Simulation summary

Zn_Si at the (011) twin boundary in C54 TiSi2 (one solute atom per 1.13 nm², with a the shortest axis and c the longest) was studied in r2SCAN meta-GGA (remark: not checked against measurements), where its energy change on moving the solute from a substitutional site in bulk TiSi2 to the most stable segregation site equals -0.19 eV.